With r2SCAN, we obtain for FeMnSi2 in Fm-3m, no. 225 a formation energy per atom of -0.2 eV per atom.